At the DFT-r2SCAN level, rhombohedral CdZnSSe (R3m) (-4.5% [0001] uniaxial strain) shows a mean transverse normal strain of 1.520 %.
At the DFT-r2SCAN level, trigonal YHf2N3 (P-3m1) (+2% [0001] uniaxial strain) shows a mean transverse normal strain of -0.461 %.
According to DFT-r2SCAN, trigonal In3AlAs2Sb2 (P3m1) (-2% [0001] uniaxial strain) has a mean transverse normal strain of 0.475 %.
According to DFT-r2SCAN, trigonal Sn2GeSi9 (P3m1) (+2.4% [0001] uniaxial strain) has a mean transverse normal strain of -0.343 %.
According to DFT-r2SCAN, wurtzite BP (-2.4% [0001] uniaxial strain) has a mean transverse normal strain of 0.111 %.
At the DFT-r2SCAN level, trigonal Ga4N3As (P3m1) (-3% [1-100] uniaxial strain) shows a mean transverse normal strain of 0.841 %.
According to rev-vdW-DF2, rhombohedral SiP (R3m) (+2% [1-100] uniaxial strain) has a mean transverse normal strain of -0.467 %.
At the DFT-r2SCAN level, FrTl2NbS4 (I-42m) (-0.8% uniaxial strain along [110]) shows a mean transverse normal strain of 0.381 %.
At the DFT-r2SCAN level, trigonal GaAl2P3 (P3m1) (-2.4% [0001] uniaxial strain) shows a mean transverse normal strain of 0.492 %.
At the DFT-r2SCAN level, chalcopyrite AgGaS2 (I-42d) (+0.75% uniaxial strain along [001]) shows a mean transverse normal strain of -0.298 %.
At the DFT-r2SCAN level, tetragonal ordered Sc0.5In0.5N (P-4m2) (+0.75% [001] uniaxial strain) shows a mean transverse normal strain of -0.286 %.
At the DFT-r2SCAN level, tetragonal Mg2CdZnO4 (P-4m2) (-0.5% [001] uniaxial strain) shows a mean transverse normal strain of 0.219 %.
At the DFT-r2SCAN level, trigonal BeZnS2 (P3m1) (-3% [1-100] uniaxial strain) shows a mean transverse normal strain of 0.773 %.
At the DFT-r2SCAN level, tetragonal ordered BeS0.5Se0.5 (P-4m2) (-0.8% [110] uniaxial strain) shows a mean transverse normal strain of 0.230 %.
At the DFT-r2SCAN level, tetragonal Hf2Si (I4/mcm) (-2% [110] uniaxial strain) shows a mean transverse normal strain of 0.465 %.
According to DFT-r2SCAN, tetragonal Ir4PdAuZn6 (I4/mmm) (+1% [001] uniaxial strain) has a mean transverse normal strain of -0.376 %.
According to DFT-r2SCAN, trigonal MgGeN2 (P3m1) (-3% [0001] uniaxial strain) has a mean transverse normal strain of 0.637 %.
According to DFT-r2SCAN, hexagonal ordered Mg0.5Zn0.5O (P-6m2) (+0.8% [1-100] uniaxial strain) has a mean transverse normal strain of -0.311 %.
At the DFT-r2SCAN level, tetragonal Zn4SSe2Te (I-42m) (-1% [001] uniaxial strain) shows a mean transverse normal strain of 0.371 %.
According to DFT-r2SCAN, tetragonal CsK4CuO2Se (P4/mmm) (+1.5% [001] uniaxial strain) has a mean transverse normal strain of -0.380 %.
At the DFT-r2SCAN level, rhombohedral ZnO (R3m) (+1.5% [0001] uniaxial strain) shows a mean transverse normal strain of -0.465 %.
At the DFT-r2SCAN level, tetragonal Ru2Rh4In5Ga (I4mm) (+3% [110] uniaxial strain) shows a mean transverse normal strain of -1.056 %.
According to DFT-r2SCAN, rhombohedral Y6BiO12 (R-3) (-1.6% [0001] uniaxial strain) has a mean transverse normal strain of 0.426 %.
According to DFT-r2SCAN, rhombohedral InGaZnO4 (R3m) (-1.5% [11-20] uniaxial strain) has a mean transverse normal strain of 0.521 %.
At the DFT-r2SCAN level, hexagonal CaCdAsH (P6_3mc) (+1.5% [11-20] uniaxial strain) shows a mean transverse normal strain of -0.399 %.
At the DFT-r2SCAN level, HfZrRu2Sb2 (P-4m2) (-1.2% uniaxial strain along [110]) shows a mean transverse normal strain of 0.394 %.
According to DFT-r2SCAN, rhombohedral Ga3AlP2Sb2 (R3m) (+2.4% [11-20] uniaxial strain) has a mean transverse normal strain of -0.590 %.
At the DFT-r2SCAN level, MnIn (P6/mmm) (-2% uniaxial strain along [11-20]) shows a mean transverse normal strain of 0.412 %.
According to DFT-r2SCAN, 2H-SiC (+1.6% [1-100] uniaxial strain) has a mean transverse normal strain of -0.196 %.
At the DFT-r2SCAN level, layered hexagonal MgMoN2 (+0.8% [11-20] uniaxial strain) shows a mean transverse normal strain of -0.154 %.
According to DFT-r2SCAN, trigonal CsK2ScP2O8 (P-3m1) (+1.2% [11-20] uniaxial strain) has a mean transverse normal strain of -0.399 %.
According to r2SCAN+D3(BJ), epsilon-InSe (P-6m2) (+0.5% [11-20] uniaxial strain) has a mean transverse normal strain of -0.142 %.